rhombohedral Be2Zn3S5 (beryllium zinc sulfide) (R3m, rhombohedral), +1.2% uniaxial strain along [0001] by hybrid DFT (HSE06) => lattice parameter a 3.657 Å, cell length c 45.86 Å, ρ 3.512 g/cm³, mean nearest-neighbour (NN) spacing 2.212 Å, shortest Be nearest-neighbour distance 2.094 Å, d_max from Be to its first coordination shell 2.211 Å
AlAs (aluminum arsenide), -3% biaxial strain in the (001) plane by DFT (PBEsol) => elastic strain energy 14.89 meV atom⁻¹, average in-plane normal stress (+ tensile, − compressive) -3.555 GPa
Mn2IrCo2PdGa2 (P-4m2), +2.4% biaxial strain in the (001) plane by DFT (PBEsol) => DOS within ~0.2 eV of EF 0.421 states/eV per atom, spin polarization P close to the Fermi level 52.08 %, maximum site-projected spin moment 3.223 Bohr magnetons, elastic strain energy 9.588 meV atom⁻¹, average in-plane normal stress (+ tensile, − compressive) 5.215 GPa
monoclinic C4H4S2 (P21, monoclinic) by HSE06+BSE => Eb^exc of the direct-exciton ground state 2.292 eV, lowest bright exciton energy 1.940 eV